Calculated properties

SrTa$_{2}$As$_{2}$O$_{11}$ [#8] by HSE06 → calculated E$_{g}$ (direct) 4.737 eV
BiOI, isolated sheet by PBEsol → calculated E$_{g}$ (direct) 1.964 eV